In-Zn-O in the amorphous phase (In:Zn at. ratio 5:1), In atom (bonded to 6 O; 3.59 Å from the defect) at an O vacancy holding one H (charge -1; as H on metal; the missing O was bonded to 4 In; nearest metals In at 1.7 Å, In at 2.4 Å, In at 2.4 Å, In at 2.8 Å and Zn at 3.4 Å) | LAK on r2SCAN geometries (remark: such values missed their lab check, which had only other elements; a learned potential made the glass; metals trap two of the electrons, and in HSE06 such forms are almost never as stable as charge +1) | quadrupole coupling constant C_Q of ¹¹⁵In: 144 MHz